Computed values

| compound | case | functional | remark | isotropic ¹⁷⁵Lu hyperfine coupling a [MHz] | axial ¹⁷⁵Lu hyperfine coupling b (A∥ = a + 2b) [MHz] |
|---|---|---|---|---|---|
| monoclinic hafnium(IV) oxide | complex of a lutetium-on-hafnium substitution and a niobium-on-hafnium substitution, charge +1, spin 1/2, about C1 symmetry, nucleus: Lu with 7 O at 2.15 to 2.33 Å, part of the defect, 2.33 Å from the atom with the most spin | PBEsol on HSE06 geometries | the isotropic part lacks core polarization | -13.9 | 0.89 |